Calculated properties

Compound & Space group & Method & Mean separation ⟨d⟩ between rhodium and its 4 closest neighbors [Å] & Mean separation ⟨d⟩ between palladium and its 4 closest neighbors [Å] \\
\hline
Ca2PdRh3Ge2P2 & C2 & r2SCAN meta-GGA & 2.420 & 2.462 \\